First-principles data

hcp Nb (P6_3/mmc, #194)
functional: revPBE
DOS near EF (about ±0.2 eV): 1.399 states/eV per atom
mean Fermi speed: 4.600 10⁵ m/s

trigonal ordered HfSe1.5Te0.5 (P3m1, #156), on the lattice of Pt2Se3Te
functional: r²SCAN+rVV10
DOS near EF (about ±0.2 eV): 0.189 states/eV per atom

trigonal NbMoN2 (P3m1, #156)
functional: DFT (PBEsol)
DOS near EF (about ±0.2 eV): 0.596 states/eV per atom
mean Fermi speed: 3.183 10⁵ m/s

Ti4H5 (P-42m)
functional: DFT (PBEsol)
DOS near EF (about ±0.2 eV): 0.577 states/eV per atom

Ag2PbPAs (P4mm)
functional: PBE+D3(BJ)
remark: doubtful
DOS near EF (about ±0.2 eV): 0.430 states/eV per atom

orthorhombic IrPt2 (Immm, #71)
functional: revTPSS
remark: doubtful: the average over energy may be far from the value at the Fermi level itself, and can even change the other way
DOS near EF (about ±0.2 eV): 1.706 states/eV per atom

ZrTi3N4 (Pm-3m), +2% uniaxial strain along [001], other dimensions held
functional: RPBE
DOS near EF (about ±0.2 eV): 0.462 states/eV per atom
E(ε) − E(0): 5.473 meV atom⁻¹
σ_uniaxial (tensile > 0): 8.040 GPa

monoclinic SnPtTe4 (P2/m, #10), -1% uniaxial strain along [010]
functional: PBE+D3(BJ)
DOS near EF (about ±0.2 eV): 0.371 states/eV per atom
E(ε) − E(0): 0.706 meV atom⁻¹
σ_uniaxial (tensile > 0): -0.772 GPa